Calculated properties

r²SCAN+rVV10 with independent particles and r²SCAN+rVV10's gap gives orthorhombic Al1 Na3 P2 (No. 72) an independent-particle electronic dielectric constant of 6.44 and a spread in the absorption edge across light polarizations of 0.18 eV.
r²SCAN with independent particles and r²SCAN's gap gives ZnSiSb2 (I-42d) an independent-particle electronic dielectric constant of 14.54 and a spread in the absorption edge across light polarizations of 0.09 eV.
r²SCAN+rVV10 with independent particles and HSE06's gap gives orthorhombic Pt1 S1 Sr1 (No. 62) (gap: HSE06, wavelength: 589, thickness: 500) an independent-particle electronic dielectric constant of 10.24.
r²SCAN with independent particles and HSE06's gap gives K4ZrSe4 (P-43m) an independent-particle electronic dielectric constant of 4.05, an Abbe number of 11.3, a spread in the absorption edge across light polarizations of 0.00 eV and a linear absorption coefficient at a wavelength of 589 nm of 0.00 per μm.
r²SCAN+rVV10 with independent particles and HSE06's gap gives monoclinic Hg4 S6 Si1 (No. 9) an independent-particle electronic dielectric constant of 7.41, a spread in the absorption edge across light polarizations of 0.20 eV, a theoretical maximum solar cell efficiency for a film 30 nm thick of 9.2 % and a linear absorption coefficient at a wavelength of 589 nm of 6.96 per μm.
r²SCAN+rVV10 with independent particles and HSE06's gap gives orthorhombic B2 Li2 S5 (No. 63) an independent-particle electronic dielectric constant of 4.35, an Abbe number of 17.6, a spread in the absorption edge across light polarizations of 0.07 eV and a linear absorption coefficient at a wavelength of 589 nm of 0.00 per μm.
r²SCAN+rVV10 with independent particles and r²SCAN+rVV10's gap gives rhombohedral Cd2 I2 Se1 (No. 166) an independent-particle electronic dielectric constant of 6.93 and a spread in the absorption edge across light polarizations of 0.14 eV.
r²SCAN with independent particles and HSE06's gap predicts that tetragonal Li1 O6 Re1 Sr2 (No. 87) has an independent-particle electronic dielectric constant of 4.93, an Abbe number of 13.1, a spread in the absorption edge across light polarizations of 0.05 eV, a theoretical maximum solar cell efficiency for a film 500 nm thick of 1.0 % and a linear absorption coefficient at a wavelength of 589 nm of 0.00 per μm.